Relaxed structures from a DFT study of Zn on Al's site near the interface of amorphous Al2O3 on amorphous In3GaZn2O8

They can include metastable forms and reference structures, such as a clean host or a free molecule. Learned potentials proposed many of the starting structures, and made any amorphous part.

A periodic cell (Al51Ga10In30O158Zn21, charge -1), relaxed in r2SCAN:
270
Lattice="11 0 0 0 11 0 0 0 26.1985" pbc="T T T"
O 0.309 10.071 0.223
O 7.524 9.475 0.253
In 8.237 3.527 0.385
In 2.545 3.755 0.646
O 5.549 7.179 0.664
Zn 6.89 0.231 0.792
Zn 3.584 0.333 0.758
O 9.205 5.187 1.046
Ga 5.725 5.286 1.047
In 3.457 7.457 1.128
In 9.377 9.112 1.084
O 5.956 3.201 1.151
O 1.287 7.743 1.194
O 3.845 5.226 1.429
In 0.065 6.041 1.418
Zn 0.039 2.429 1.629
O 9.173 2.253 1.715
O 3.258 9.685 1.755
O 3.283 2.034 1.911
Zn 1.322 9.715 1.963
O 1.034 3.982 2.281
O 5.837 0.112 2.437
O 9.42 7.505 2.432
O 0.854 0.797 2.569
O 8.846 10.522 2.586
Zn 8.438 5.735 2.739
In 5.324 2.126 2.789
O 6.503 5.628 2.78
O 3.931 7.271 3.186
Zn 4.13 5.191 3.425
Ga 10.32 0.103 3.51
Ga 2.333 1.548 3.47
Zn 8.859 2.74 3.533
O 0.556 6.519 3.634
O 0.235 9.449 3.648
In 4.278 9.469 3.575
O 7.152 1.975 3.94
O 9.43 4.511 4.034
Ga 10.182 7.746 4.134
In 7.262 10.707 4.149
O 4.7 3.521 4.211
O 6.144 8.934 4.229
O 3.534 0.378 4.285
In 0.64 4.444 4.321
Zn 2.302 7.129 4.299
O 10.033 1.511 4.609
In 6.407 6.896 4.584
O 2.655 5.296 4.829
O 1.765 2.585 4.886
O 8.531 7.137 5.033
O 2.941 8.724 5.232
Zn 1.177 9.5 5.382
In 6.309 2.882 5.631
O 8.834 10.166 5.585
O 6.844 4.999 5.693
O 10.841 8.108 5.915
Zn 4.302 0.51 6.05
O 6.336 0.498 5.983
In 8.954 4.997 6.077
In 3.141 3.895 6.193
O 0.11 4.85 6.317
O 5.153 6.935 6.283
In 9.16 1.049 6.477
Zn 1.173 1.599 6.518
O 4.511 2.382 6.619
O 8.128 2.955 6.75
In 8.873 8.416 6.863
O 1.184 10.668 6.869
Zn 0.386 6.575 7.073
In 3.884 8.265 7.131
Zn 5.86 5.483 7.329
O 10.614 1.994 7.518
O 4.292 10.308 7.609
O 2.118 2.847 7.732
O 9.362 6.43 7.668
O 1.787 7.766 7.871
O 7.16 8.741 8.007
In 6.426 10.762 7.997
O 4.168 4.725 8.081
Ga 0.932 9.476 8.217
O 8.357 0.549 8.379
In 3.99 2.554 8.706
O 10.175 9.158 8.785
O 5.946 1.718 8.904
In 7.781 2.773 8.854
O 6.83 4.821 8.921
In 0.383 3.029 9.102
O 4.37 8.046 9.247
Zn 8.637 5.597 9.264
O 9.446 3.849 9.702
Zn 2.286 7.51 9.818
O 1.805 9.654 9.844
In 6.563 8.185 9.947
In 3.946 10.115 9.869
O 3.25 1.078 9.987
In 4.827 5.201 10.058
In 9.273 0.071 10.165
O 6.069 10.234 10.188
Ga 10.16 8.051 10.334
O 10.854 1.346 10.374
O 1.85 3.744 10.383
O 8.505 7.205 10.409
O 0.53 6.9 10.6
Zn 1.494 0.444 10.665
O 4.635 3.245 10.716
Zn 5.959 1.61 10.909
O 7.957 1.661 10.866
O 3.208 6.314 11.05
O 6.017 6.494 11.157
O 9.853 9.516 11.505
Ga 3.008 2.761 11.575
In 1.435 5.313 11.84
In 9.234 2.936 11.86
O 3.727 9.534 11.997
Zn 7.88 6.378 12.14
O 2.104 1.302 12.314
In 4.489 7.477 12.302
O 10.852 3.996 12.405
O 7.94 4.519 12.559
O 6.252 8.588 12.645
O 5.29 1.239 12.671
O 2.916 4.1 12.842
Zn 5.505 10.356 12.786
O 10.014 1.389 13.283
Ga 9.913 8.968 13.288
O 8.691 7.57 13.478
Ga 0.833 1.437 13.598
In 2.453 9.471 13.638
O 0.619 8.383 13.697
O 0.897 5.677 13.985
O 3.398 7.532 13.998
Al 10.96 4.226 14.135
Ga 5.884 2.055 14.187
O 5.676 3.899 14.212
Al 7.522 4.216 14.253
O 7.7 2.41 14.421
Zn 3.841 4.483 14.386
In 7.12 8.516 14.569
O 6.34 10.47 14.647
O 1.311 10.952 14.567
O 0.942 2.888 14.711
O 9.392 9.927 14.798
Al 0.743 7.1 14.923
O 9.424 4.508 14.963
In 9.136 1.083 15.206
O 7.264 5.713 15.313
O 3.061 9.396 15.696
O 10.195 7.265 15.823
O 5.241 1.586 15.912
O 4.044 5.781 15.901
Al 8.96 5.975 15.908
Al 3.634 7.647 15.859
O 5.612 7.693 15.924
O 1.911 6.899 16.192
Al 6.137 0.074 16.274
O 3.01 3.542 16.263
Al 9.751 8.969 16.292
Al 1.825 10.536 16.271
Al 5.767 5.866 16.384
Al 1.228 2.658 16.48
O 8.066 8.477 16.6
O 10.395 2.073 16.657
Al 2.352 5.207 16.68
O 7.822 0.397 16.772
O 2.063 1.164 16.855
O 0.263 9.743 16.909
Al 4.534 2.878 16.953
O 0.628 4.337 16.972
O 5.738 4.188 17.206
Al 9.786 3.596 17.369
O 5.483 9.856 17.354
O 8.888 5.171 17.476
Al 6.526 8.302 17.484
O 8.05 2.887 17.756
O 6.627 6.428 17.939
O 3.831 7.778 17.858
Al 7.279 4.455 18.092
O 2.561 10.271 18.175
Al 7.891 1.248 18.328
Al 4.079 9.442 18.339
O 4.186 2.042 18.445
O 2.52 5.319 18.425
Al 0.802 9.641 18.648
Al 2.523 1.155 18.706
O 1.414 2.606 18.771
Al 2.673 6.985 18.945
Al 1.105 4.395 19.111
O 1.267 8.011 19.09
O 6.449 0.663 19.155
O 10.191 3.516 19.16
O 6.814 8.589 19.236
O 9.316 0.916 19.332
O 10.117 9.127 19.261
O 0.769 0.243 19.514
Al 10.868 1.88 19.509
O 0.018 5.766 19.455
Al 7.186 6.863 19.668
O 7.553 4.68 19.836
Al 10.637 7.461 19.892
Al 5.047 1.57 19.969
Al 9.407 5.049 19.957
O 8.898 6.828 20.012
O 4.518 9.571 20.061
Al 9.445 10.394 20.244
Al 6.325 10.005 20.339
O 3.289 0.957 20.423
O 3.233 6.794 20.568
O 5.948 6.311 20.781
O 1.801 4.306 20.908
O 5.872 2.888 20.956
O 7.95 10.307 21.064
O 0.405 1.92 21.254
Al 6.139 4.649 21.299
Al 0.935 0.212 21.409
O 5.547 0.455 21.406
Zn 4.799 7.698 21.417
O 2.032 9.846 21.494
Al 3.754 10.5 21.456
O 9.803 4.656 21.64
O 0.118 7.454 21.612
Al 2.883 5.515 21.667
O 10.39 10.435 21.716
O 6.17 8.931 22.009
Al 1.327 3.1 22.096
O 4.312 4.61 22.241
Al 6.464 1.757 22.286
Al 1.67 8.159 22.389
Al 0.062 5.78 22.524
O 8.133 2.314 22.705
O 3.458 8.357 22.711
Al 7.577 9.65 22.657
O 7.15 4.865 22.84
O 1.811 6.284 22.847
O 2.71 2.425 23.032
Al 8.789 4.107 22.993
O 0.573 4.03 23.341
O 3.952 10.948 23.279
O 0.968 0.417 23.434
Al 10.455 10.037 23.417
Al 4.092 3.421 23.521
O 8.974 8.94 23.48
O 7.038 0.122 23.621
O 5.552 2.423 23.695
O 9.774 5.915 23.771
Al 2.606 0.854 23.872
O 0.7 8.811 23.877
O 4.953 6.463 24.148
Al 6.503 5.779 24.232
Al 8.441 1.443 24.253
Al 4.061 7.92 24.251
Al 5.376 10.795 24.324
Al 9.205 7.411 24.415
O 9.794 0.336 24.576
O 9.296 3.392 24.631
O 7.507 7.137 24.838
O 5.307 9.115 24.861
Al 0.029 3.847 24.974
O 3.967 3.396 25.311
Al 0.486 0.611 25.369
O 2.755 8.031 25.416
O 2.307 0.603 25.554
Al 5.642 2.588 25.593
O 6.56 4.631 25.588
Al 0.966 8.408 25.637
O 7.414 1.791 25.675
O 5.147 0.763 25.818
O 10.213 7.76 25.823
Al 6.489 8.216 25.826
O 0.434 2.334 25.876
O 0.974 4.956 25.981

A periodic cell (Al51Ga10In30O158Zn21, charge -1), relaxed in r2SCAN:
270
Lattice="11 0 0 0 11 0 0 0 26.1985" pbc="T T T"
O 0.319 10.05 0.172
O 7.484 9.352 0.305
In 8.226 3.462 0.432
O 5.444 7.043 0.552
Zn 6.804 0.129 0.727
Zn 3.595 0.275 0.73
In 2.531 3.653 0.685
O 9.215 5.144 1.049
Ga 5.682 5.204 1.077
In 3.392 7.398 1.07
In 9.34 9.053 1.125
O 5.937 3.148 1.183
O 1.172 7.757 1.228
O 3.8 5.148 1.464
In 0.088 5.947 1.468
Zn 0.032 2.316 1.634
O 3.238 9.608 1.683
O 9.167 2.202 1.756
O 3.272 1.953 1.942
Zn 1.292 9.713 1.942
O 1.006 3.899 2.303
O 5.807 0.045 2.428
O 9.405 7.446 2.457
O 0.843 0.719 2.604
O 8.847 10.467 2.622
Zn 8.426 5.686 2.731
In 5.307 2.062 2.804
O 6.487 5.618 2.782
O 3.885 7.241 3.132
Zn 4.113 5.152 3.434
Ga 2.323 1.475 3.492
In 4.273 9.409 3.52
Ga 10.305 0.033 3.574
Zn 8.856 2.697 3.562
O 0.55 6.45 3.647
O 0.235 9.389 3.667
O 7.143 1.919 3.944
O 9.42 4.474 4.048
Ga 10.189 7.697 4.143
In 7.251 10.657 4.145
O 4.701 3.482 4.228
O 6.132 8.885 4.218
O 3.532 0.303 4.286
In 0.633 4.376 4.346
Zn 2.295 7.086 4.289
O 10.05 1.483 4.631
In 6.424 6.859 4.598
O 2.649 5.256 4.837
O 1.777 2.53 4.902
O 8.536 7.105 5.061
O 2.958 8.667 5.226
Zn 1.2 9.447 5.382
In 6.318 2.839 5.636
O 8.856 10.141 5.578
O 6.848 4.957 5.7
O 10.857 8.061 5.923
Zn 4.31 0.458 6.043
O 6.345 0.453 5.987
In 8.956 4.978 6.088
In 3.168 3.845 6.178
O 0.107 4.804 6.339
O 5.164 6.899 6.289
In 9.168 1.02 6.49
Zn 1.188 1.558 6.541
O 4.522 2.329 6.628
O 8.139 2.924 6.758
In 8.894 8.394 6.87
O 1.215 10.627 6.86
Zn 0.399 6.535 7.086
In 3.894 8.233 7.127
Zn 5.872 5.45 7.336
O 10.63 1.929 7.555
O 4.301 10.276 7.615
O 2.129 2.829 7.733
O 9.376 6.408 7.682
O 1.799 7.737 7.88
O 7.171 8.723 7.997
In 6.433 10.744 8.003
O 4.184 4.696 8.088
Ga 0.948 9.45 8.217
O 8.362 0.527 8.391
In 4.001 2.542 8.711
O 10.19 9.145 8.781
O 5.959 1.706 8.908
In 7.795 2.762 8.86
O 6.846 4.81 8.935
In 0.401 3.022 9.101
O 4.381 8.023 9.246
Zn 8.652 5.588 9.281
O 9.465 3.84 9.704
Zn 2.301 7.498 9.821
O 1.816 9.647 9.845
In 6.573 8.17 9.931
In 3.956 10.102 9.862
O 3.266 1.069 9.996
In 4.842 5.199 10.064
In 9.296 0.079 10.169
O 6.078 10.215 10.188
Ga 10.175 8.049 10.335
O 10.875 1.353 10.4
O 1.865 3.736 10.39
O 8.518 7.206 10.412
O 0.544 6.897 10.606
Zn 1.512 0.44 10.672
O 4.651 3.244 10.721
Zn 5.974 1.614 10.905
O 7.974 1.667 10.873
O 3.225 6.314 11.064
O 6.026 6.502 11.165
O 9.871 9.52 11.502
Ga 3.027 2.757 11.581
In 1.454 5.314 11.84
In 9.25 2.955 11.859
O 3.745 9.551 11.997
Zn 7.89 6.406 12.149
O 2.126 1.299 12.329
In 4.5 7.493 12.307
O 10.862 4.026 12.412
O 7.957 4.543 12.553
O 5.302 1.253 12.665
O 6.263 8.597 12.662
O 2.928 4.097 12.849
Zn 5.529 10.37 12.779
O 10.033 1.414 13.279
Ga 9.939 8.987 13.286
O 8.715 7.591 13.486
Ga 0.85 1.464 13.605
In 2.469 9.518 13.636
O 0.647 8.406 13.684
O 0.938 5.693 14.003
O 3.406 7.575 14.003
Al 10.977 4.255 14.14
Ga 5.911 2.087 14.162
O 5.694 3.933 14.206
Al 7.54 4.255 14.248
O 7.724 2.448 14.411
Zn 3.859 4.518 14.38
In 7.148 8.554 14.572
O 6.388 10.516 14.637
O 1.299 10.971 14.578
O 0.945 2.913 14.723
O 9.423 9.956 14.793
Al 0.778 7.132 14.916
O 9.438 4.548 14.956
In 9.159 1.115 15.194
O 7.281 5.765 15.299
O 3.079 9.446 15.697
O 10.227 7.305 15.812
O 5.274 1.631 15.887
O 4.067 5.833 15.895
Al 8.981 6.026 15.885
Al 3.657 7.701 15.855
O 5.635 7.747 15.922
O 3.032 3.595 16.245
O 1.932 6.951 16.204
Al 6.173 0.124 16.262
Al 9.781 9.004 16.287
Al 1.836 10.576 16.28
Al 5.791 5.931 16.378
Al 1.236 2.696 16.495
O 8.097 8.518 16.605
O 10.397 2.115 16.666
Al 2.379 5.253 16.668
O 7.856 0.453 16.768
O 2.1 1.211 16.828
Al 4.574 2.941 16.906
O 0.273 9.785 16.943
O 0.642 4.384 16.976
O 5.769 4.253 17.186
O 5.511 9.909 17.336
Al 9.78 3.638 17.369
O 8.903 5.225 17.455
Al 6.551 8.353 17.489
O 8.058 2.947 17.792
O 3.852 7.846 17.844
O 6.647 6.494 17.949
Al 7.3 4.538 18.082
O 2.572 10.341 18.171
Al 7.933 1.292 18.329
Al 4.097 9.517 18.317
O 4.241 2.11 18.397
O 2.52 5.364 18.419
Al 2.574 1.232 18.684
O 1.42 2.64 18.719
Al 0.826 9.706 18.683
Al 2.698 7.039 18.915
Al 1.057 4.438 19.041
O 6.488 0.692 19.132
O 10.217 3.571 19.154
O 1.327 8.09 19.156
O 6.848 8.657 19.236
O 10.174 9.157 19.341
O 9.34 0.947 19.357
O 0.011 5.842 19.399
Al 10.898 1.916 19.514
O 0.794 0.278 19.579
Al 7.244 6.941 19.706
O 7.58 4.832 19.812
Al 5.127 1.688 19.919
Al 9.43 5.129 19.972
Al 10.718 7.5 19.96
O 4.525 9.716 20.024
O 8.959 6.926 20.125
Al 6.341 10.093 20.3
Al 9.479 10.433 20.292
O 3.337 1.13 20.392
O 3.289 6.802 20.516
O 6.039 2.958 20.855
O 1.683 4.335 20.86
O 6.032 6.456 20.873
O 7.968 10.3 21.093
O 0.4 1.983 21.247
Al 6.17 4.731 21.25
O 5.582 0.591 21.381
Al 3.86 10.741 21.419
Al 0.957 0.31 21.525
Al 2.943 5.409 21.452
Zn 4.74 7.777 21.459
O 2.16 9.991 21.535
O 9.809 4.695 21.635
O 0.414 7.341 21.689
O 10.46 10.395 21.768
O 4.404 4.571 21.932
O 6.013 9.095 21.986
Al 1.339 3.129 22.128
Al 6.45 1.903 22.293
Al 1.681 8.486 22.373
Al 0.141 5.675 22.585
O 8.157 2.317 22.715
Al 7.462 9.679 22.664
O 7.163 4.866 22.837
O 3.324 8.054 22.846
Al 8.819 4.1 23.004
O 2.085 5.782 23.014
O 2.801 2.691 23.054
O 3.971 0.082 23.239
O 1.105 0.666 23.389
O 0.412 3.932 23.351
O 8.842 8.859 23.435
Al 10.27 9.931 23.434
O 7.007 0.14 23.641
Al 4.161 3.788 23.587
O 5.581 2.642 23.693
O 9.804 5.931 23.767
Al 2.736 1.118 23.907
O 0.684 8.931 23.877
Al 3.232 6.764 24
O 4.626 5.669 24.179
Al 8.406 1.409 24.252
Al 6.404 5.619 24.259
Al 5.322 10.701 24.316
Al 9.046 7.337 24.404
O 9.804 0.302 24.497
O 9.245 3.395 24.681
O 7.316 7.068 24.74
O 5.273 9.109 24.897
Al 10.984 3.761 25.022
Al 0.549 0.567 25.261
O 3.924 3.281 25.369
O 2.463 7.508 25.368
O 2.347 0.626 25.534
Al 5.626 2.556 25.59
O 6.581 4.561 25.65
Al 0.841 8.351 25.649
O 7.412 1.736 25.698
O 5.137 0.752 25.782
O 10.088 7.786 25.756
Al 6.367 8.187 25.803
O 0.387 2.247 25.885
O 0.961 4.867 25.999

A periodic cell (Al51Ga10In30O158Zn21, charge -1), relaxed in HSE06:
270
Lattice="11 0 0 0 11 0 0 0 26.1985" pbc="T T T"
O 0.307 10.055 0.223
O 7.527 9.459 0.252
In 8.252 3.522 0.377
In 2.576 3.751 0.662
O 5.543 7.189 0.653
Zn 6.886 0.211 0.784
Zn 3.589 0.324 0.754
Ga 5.74 5.303 1.047
O 5.975 3.195 1.139
O 9.23 5.163 1.06
In 3.46 7.457 1.124
In 9.369 9.087 1.083
O 1.287 7.714 1.177
O 3.866 5.22 1.429
In 0.081 6.014 1.412
Zn 0.056 2.409 1.618
O 9.185 2.262 1.712
O 3.261 9.674 1.764
O 3.297 2.021 1.919
Zn 1.323 9.7 1.958
O 1.054 3.962 2.285
O 5.85 0.119 2.438
O 9.442 7.493 2.421
O 0.863 0.788 2.583
O 8.857 10.492 2.595
Zn 8.455 5.721 2.745
In 5.356 2.123 2.769
O 6.513 5.655 2.777
O 3.917 7.263 3.171
Zn 4.14 5.166 3.427
Ga 10.328 0.083 3.507
Ga 2.349 1.531 3.478
Zn 8.874 2.706 3.538
O 0.564 6.493 3.624
In 4.261 9.444 3.585
O 0.247 9.436 3.65
O 7.159 1.956 3.95
O 9.438 4.486 4.04
Ga 10.2 7.729 4.118
O 4.729 3.491 4.189
O 6.132 8.933 4.216
In 7.261 10.697 4.155
O 3.517 0.338 4.303
In 0.649 4.428 4.314
Zn 2.312 7.091 4.3
O 10.032 1.472 4.621
In 6.428 6.903 4.59
O 2.673 5.259 4.839
O 1.772 2.57 4.891
O 8.537 7.134 5.012
O 2.936 8.691 5.237
Zn 1.181 9.483 5.395
In 6.311 2.878 5.618
O 8.813 10.166 5.608
O 6.856 4.989 5.689
O 10.834 8.093 5.901
Zn 4.329 0.505 6.05
O 6.351 0.495 5.997
In 8.961 4.97 6.067
In 3.116 3.871 6.221
O 0.114 4.852 6.291
O 5.167 6.932 6.273
In 9.153 1.042 6.491
Zn 1.159 1.589 6.529
O 4.519 2.388 6.618
O 8.11 2.94 6.757
In 8.88 8.399 6.84
O 1.16 10.654 6.879
Zn 0.372 6.569 7.069
In 3.889 8.249 7.118
Zn 5.856 5.462 7.316
O 10.595 2.041 7.492
O 9.345 6.405 7.646
O 4.324 10.277 7.597
O 2.124 2.817 7.757
O 1.784 7.756 7.863
O 7.176 8.734 7.969
In 6.446 10.751 8
O 4.165 4.706 8.081
Ga 0.93 9.461 8.227
O 8.366 0.548 8.406
In 4.004 2.525 8.705
O 10.182 9.129 8.784
O 5.959 1.708 8.931
In 7.779 2.768 8.855
O 6.819 4.812 8.922
In 0.366 2.998 9.116
O 4.378 8.014 9.21
Zn 8.632 5.582 9.257
O 9.434 3.829 9.713
Zn 2.255 7.51 9.814
O 1.831 9.629 9.836
In 6.551 8.136 9.865
In 3.971 10.076 9.852
O 3.296 1.028 9.957
In 4.795 5.21 10.044
In 9.268 0.092 10.199
O 6.082 10.164 10.168
O 10.899 1.283 10.319
Ga 10.131 8.056 10.338
O 1.798 3.775 10.39
O 8.486 7.194 10.402
O 0.501 6.911 10.621
Zn 1.555 0.435 10.66
O 4.59 3.259 10.708
Zn 5.946 1.638 10.927
O 7.967 1.677 10.89
O 3.187 6.324 11.043
O 5.983 6.511 11.128
O 9.821 9.515 11.514
Ga 2.965 2.839 11.583
In 1.393 5.343 11.846
In 9.192 2.973 11.903
O 3.718 9.529 12.008
Zn 7.836 6.423 12.156
O 2.106 1.361 12.295
In 4.467 7.475 12.296
O 10.836 3.993 12.419
O 7.922 4.554 12.591
O 5.339 1.22 12.687
O 6.209 8.542 12.724
O 2.902 4.167 12.845
Zn 5.505 10.331 12.808
O 10.03 1.411 13.298
Ga 9.904 8.978 13.303
O 8.673 7.599 13.499
Ga 0.85 1.453 13.598
O 0.611 8.397 13.721
In 2.458 9.443 13.658
O 0.854 5.698 13.972
O 3.4 7.522 14.007
Al 10.956 4.228 14.147
Ga 5.905 2.038 14.206
O 5.676 3.879 14.236
Al 7.512 4.222 14.277
O 7.716 2.417 14.42
Zn 3.845 4.471 14.403
In 7.106 8.517 14.605
O 1.362 10.968 14.554
O 0.956 2.902 14.718
O 6.356 10.475 14.672
O 9.415 9.95 14.813
Al 0.733 7.103 14.935
O 9.426 4.509 14.982
In 9.146 1.097 15.212
O 7.266 5.707 15.342
O 3.058 9.382 15.708
O 10.188 7.272 15.836
O 5.261 1.585 15.929
O 4.05 5.779 15.922
Al 8.964 5.973 15.922
Al 3.631 7.636 15.87
O 5.614 7.686 15.952
O 1.91 6.879 16.19
Al 6.157 0.075 16.298
O 3.024 3.542 16.27
Al 9.754 8.979 16.296
Al 1.834 10.539 16.27
Al 5.769 5.867 16.41
Al 1.232 2.661 16.489
O 8.067 8.497 16.609
O 10.4 2.085 16.653
Al 2.362 5.201 16.698
O 7.838 0.417 16.78
O 2.064 1.166 16.86
O 0.274 9.744 16.908
Al 4.549 2.881 16.962
O 0.642 4.335 16.984
O 5.75 4.19 17.225
Al 9.8 3.6 17.381
O 5.495 9.854 17.366
O 8.906 5.175 17.492
Al 6.533 8.298 17.501
O 8.067 2.899 17.772
O 3.825 7.778 17.868
O 6.642 6.424 17.953
Al 7.295 4.466 18.101
O 2.569 10.278 18.175
Al 7.907 1.26 18.335
Al 4.083 9.441 18.339
O 4.194 2.044 18.448
O 2.522 5.318 18.439
Al 0.812 9.642 18.645
Al 2.535 1.157 18.707
O 1.423 2.603 18.775
Al 2.674 6.983 18.958
Al 1.107 4.392 19.119
O 1.275 8.016 19.097
O 6.461 0.674 19.152
O 10.211 3.519 19.169
O 6.814 8.577 19.249
O 9.332 0.921 19.333
O 10.13 9.128 19.256
O 0.777 0.238 19.519
Al 10.884 1.879 19.516
O 0.029 5.769 19.463
Al 7.198 6.852 19.682
O 7.565 4.695 19.843
Al 10.648 7.465 19.896
Al 5.06 1.576 19.968
Al 9.419 5.057 19.96
O 8.912 6.832 20.014
O 4.526 9.584 20.058
Al 9.463 10.397 20.238
Al 6.331 10.008 20.339
O 3.303 0.965 20.419
O 3.243 6.784 20.573
O 5.964 6.311 20.802
O 1.807 4.302 20.915
O 5.882 2.898 20.959
O 7.963 10.306 21.049
O 0.423 1.913 21.257
Al 6.151 4.652 21.315
Al 0.945 0.206 21.411
O 5.562 0.469 21.402
Zn 4.807 7.703 21.42
Al 3.766 10.516 21.446
O 2.051 9.851 21.502
O 9.81 4.656 21.64
O 0.129 7.456 21.613
Al 2.886 5.51 21.675
O 10.4 10.431 21.711
O 6.171 8.956 22.002
Al 1.333 3.099 22.102
Al 6.475 1.77 22.286
O 4.311 4.607 22.259
Al 1.676 8.154 22.393
Al 0.065 5.778 22.519
Al 7.586 9.66 22.643
O 8.14 2.325 22.714
O 3.456 8.338 22.718
O 1.807 6.277 22.846
O 7.157 4.864 22.854
O 2.71 2.423 23.046
Al 8.808 4.127 23.008
O 0.57 4.026 23.341
O 3.961 10.952 23.266
O 0.973 0.408 23.43
Al 10.459 10.029 23.409
Al 4.097 3.412 23.53
O 8.975 8.94 23.463
O 7.049 0.126 23.612
O 5.557 2.416 23.698
O 9.764 5.92 23.751
Al 2.609 0.842 23.867
O 0.702 8.807 23.877
Al 8.447 1.438 24.246
Al 6.511 5.783 24.24
O 4.969 6.475 24.155
Al 4.064 7.923 24.257
Al 5.386 10.8 24.305
Al 9.208 7.416 24.4
O 9.799 0.328 24.562
O 9.312 3.398 24.639
O 7.513 7.146 24.829
O 5.311 9.124 24.851
Al 0.051 3.811 24.976
O 3.981 3.384 25.319
Al 0.493 0.584 25.357
O 2.759 8.031 25.421
O 2.312 0.573 25.543
Al 5.653 2.573 25.595
O 6.582 4.654 25.608
Al 0.963 8.401 25.636
O 7.425 1.792 25.667
O 5.158 0.753 25.81
O 10.209 7.763 25.808
Al 6.487 8.215 25.811
O 0.437 2.298 25.867
O 0.992 4.91 25.992
